According to DFT-r2SCAN, Zr₂Ni₉Ga in P4/mmm, tetragonal has an abs(CQ) for Ga of 2.07 MHz and a maximum gallium nuclear quadrupole resonance (NQR) frequency of 1.04 MHz.
At the DFT-r2SCAN level, Hf₂VGe₂ in P4/mbm, tetragonal shows an abs(CQ) for V of 0.889 MHz, a maximum vanadium nuclear quadrupole resonance (NQR) frequency of 0.179 MHz, a Vzz(Ge) of 7.59 ×10²¹ V/m², a (Vxx − Vyy)/Vzz at the Ge site of 0.21, an abs(CQ) for Ge of 36.0 MHz and a maximum germanium nuclear quadrupole resonance (NQR) frequency of 5.97 MHz.
According to r2SCAN+U+rVV10, Co(BF4)2 in C2/c has an abs(CQ) for B of 0.816 MHz and a maximum boron nuclear quadrupole resonance (NQR) frequency of 0.408 MHz.
At the r2SCAN+rVV10 level, CsBiSe2 in R-3m shows an abs(CQ) for Bi of 16.3 MHz, a maximum bismuth nuclear quadrupole resonance (NQR) frequency of 2.72 MHz, a Vzz(Se) of -3.42 ×10²¹ V/m² and a (Vxx − Vyy)/Vzz at the Se site of 0.00.
According to DFT-r2SCAN, Cs₂KTlF₆ in C2/m, monoclinic has an abs(CQ) for K of 0.296 MHz, a maximum potassium nuclear quadrupole resonance (NQR) frequency of 0.162 MHz, a Vzz(Tl) of 0.35 ×10²¹ V/m² and a (Vxx − Vyy)/Vzz at the Tl site of 0.53.
At the DFT-r2SCAN level, ScZn₄Al in C2/m, monoclinic shows an abs(CQ) for Zn of 17.3 MHz, a maximum zinc nuclear quadrupole resonance (NQR) frequency of 5.15 MHz, a Vzz(Al) of -2.71 ×10²¹ V/m², a (Vxx − Vyy)/Vzz at the Al site of 0.16, an abs(CQ) for Al of 9.62 MHz and a maximum aluminum nuclear quadrupole resonance (NQR) frequency of 2.87 MHz.
At the DFT-r2SCAN level, CaAg₁₁Al in C2/m, monoclinic shows an abs(CQ) for Al of 6.55 MHz and a maximum aluminum nuclear quadrupole resonance (NQR) frequency of 1.94 MHz.
At the r2SCAN+rVV10 level, CrBrF6 in P21 shows an abs(CQ) for Br of 1159 MHz and a maximum bromine nuclear quadrupole resonance (NQR) frequency of 581 MHz.
At the DFT-r2SCAN level, NaZn₂(SeO₃)₂(OH) in Pnma, orthorhombic shows an abs(CQ) for H of 0.298 MHz and a maximum hydrogen nuclear quadrupole resonance (NQR) frequency of 0.225 MHz.
According to DFT-r2SCAN, GdCuO₃ in R3̄c, rhombohedral has an abs(CQ) for Cu of 1.64 MHz, a maximum copper nuclear quadrupole resonance (NQR) frequency of 0.820 MHz, a Vzz(O) of 11.0 ×10²¹ V/m², a (Vxx − Vyy)/Vzz at the O site of 0.07, an abs(CQ) for O of 6.83 MHz and a maximum oxygen nuclear quadrupole resonance (NQR) frequency of 2.05 MHz.
At the DFT-r2SCAN level, Na2TaVSe4 in P-6m2 shows an abs(CQ) for Ta of 762 MHz, a maximum tantalum nuclear quadrupole resonance (NQR) frequency of 163 MHz, a Vzz(V) of 3.34 ×10²¹ V/m², a (Vxx − Vyy)/Vzz at the V site of 0.66, an abs(CQ) for V of 4.20 MHz and a maximum vanadium nuclear quadrupole resonance (NQR) frequency of 0.858 MHz.
At the DFT-r2SCAN level, KNi₂S₂ in I4/mmm, tetragonal shows an abs(CQ) for Ni of 11.0 MHz, a maximum nickel nuclear quadrupole resonance (NQR) frequency of 5.50 MHz, a Vzz(S) of -2.90 ×10²¹ V/m², a (Vxx − Vyy)/Vzz at the S site of 0.00, an abs(CQ) for S of 4.87 MHz and a maximum sulfur nuclear quadrupole resonance (NQR) frequency of 2.44 MHz.